r2SCAN run on Tc5Si3 (space group I4/mcm) finished: rms displacement along one axis at 0 K (Tc) = 0.034 Å, rms displacement along one axis at 0 K (Si) = 0.047 Å
r2SCAN run on Ba4PtTi2O10 (space group Cmce) finished: electronic permittivity = 4.60, ionic permittivity = 20.5, refractive index = 2.14, birefringence = 0.084, reflectance below the gap = 0.132, electronic polarisability = 33.1 Å³ per formula unit
r2SCAN run on ScZrN (space group P-6m2) finished: resistivity at 300 K = 48 μΩ cm
r2SCAN+U run on MnGe(BO3)2 (space group R-3), evaluated at temperature T = 300 K finished: lattice thermal conductivity = 13 W/(m K), isotopically pure lattice thermal conductivity = 13 W/(m K), lattice thermal conductivity in 100 nm grains = 8.2 W/(m K), lattice thermal diffusivity = 4.7 mm²/s, isochoric heat capacity = 2.75 MJ/(m³ K), heat capacity weighted anharmonic linewidth percent of frequency = 1.0